First-principles data

r²SCAN + harmonic transition-state theory run on unsaturated bond on a Si atom bonded to three other Si atoms, close to the interface of HfSiO4 on Si(001), 0.5 Å into the Si from interface 2, the lower (001) face of Si against HfSiO4, total charge 0, reaction: Si• + HCl → Si-Cl + H (remark: one path at one site in one model; a route with other bond changes is lower; the released atom ends up bonded, not free; only H's modes are counted; no tunnelling; not checked against measurements) finished: H/D KIE for the forward step at 125 °C = 2.9, H/D KIE for the forward step at 400 °C = 2.0, hydrogen/deuterium rate ratio of the back reaction at 125 °C = 3.3, hydrogen/deuterium rate ratio of the back reaction at 400 °C = 2.1
r²SCAN+rVV10 + harmonic transition-state theory run on an O dangling bond (backed by one Si) near the interface of amorphous SiO2 on monolayer MoS2, 1.1 Å into the amorphous SiO2 from interface 2, total charge 0, reaction: O-H + H′2 → O-H′ + HH′ (remark: one path at one site in one model; only H's modes are counted; no tunnelling; the same calculation in HSE06 missed its lab check) finished: H/D KIE for the forward step at 125 °C = 2.8, H/D KIE for the forward step at 400 °C = 2.4, hydrogen/deuterium rate ratio of the back reaction at 125 °C = 2.8, hydrogen/deuterium rate ratio of the back reaction at 400 °C = 2.4
r²SCAN + harmonic transition-state theory run on vacant O site near the boundary between non-crystalline ZrO2 and non-crystalline Al2O3, 1.9 Å into the amorphous Al2O3 from interface 1, total charge +2, reaction: H in the O vacancy + H on a nearby anion → the vacancy + H2 (remark: one path at one site in one model; an end point may not be fully relaxed; the reactants have a lower arrangement; only H's modes are counted, with one too many at the saddle; no tunnelling; not checked against measurements) finished: H/D KIE for the forward step at 125 °C = 1.5, H/D KIE for the forward step at 400 °C = 1.2
r²SCAN + harmonic transition-state theory run on non-defective O atom near the interface of amorphous SiO2 on β-Ga2O3(-201), 1.0 Å into the β-Ga2O3 from interface 1, total charge +1, reaction: O-H → H on another O, sought towards the channel's middle (remark: one path at one site in one model; only H's modes are counted, with one too many at the saddle; no tunnelling; not checked against measurements) finished: H/D KIE for the forward step at 125 °C = 1.1, H/D KIE for the forward step at 400 °C = 1.1, hydrogen/deuterium rate ratio of the back reaction at 125 °C = 1.2, hydrogen/deuterium rate ratio of the back reaction at 400 °C = 1.2